DFT results

PBE0-D3(BJ)/SMD//B3LYP-D4 with no outer waters run on aqueous conversion of [Cd(C6H5O7)(OH)(H2O)]²⁻ (roughly trigonal bipyramidal, singlet, ligand bound by 1 alcohol OH and 2 carboxyl O, protonated at coordinated alcohol O) to [Cd(C6H5O7)(OH)(H2O)2]²⁻ (trigonal bipyramidal, singlet, ligand bound by 1 alcohol OH and 1 carboxyl O, protonated at coordinated alcohol O), balanced by liquid water; ligand, in any protonation state: citrate (remark: not checked against measurements) finished: standard Gibbs free energy change at 25 °C = 17.5 kJ/mol